Computed values

Formula & System & Method & Remark & Result \\
\hline
monoclinic ZrO$_2$ & Ta$_{\mathrm{Zr}}$–O$_{\mathrm{i}}$ pair, charge -1, atom: Ta with 8 O at 1.97 to 2.44 Å, part of the defect & r2SCAN meta-GGA & - & Ta Bader charge q (ground state) 2.90 e \\
bare θ-TaN(0001), ending in Ta & surface Ta atom (bonded to H and 3 N, and to Si of the adsorbate; level with the adsorbate-free surface's top heavy atom) beside reacted SiMe3(NMe2) (split into C4H12NSi (on Ta), CH2 (on Ta) and H (on Ta)), coverage 1.12 per nm² & r2SCAN on r2SCAN+rVV10 geometries & the surface is metastable, as it has a lower form; other products may be lower & ground-state q$_{Bader}$(Ta) 1.10 e; Bader charge on Ta in the core-hole state, including the charge of the hole 0.43 e \\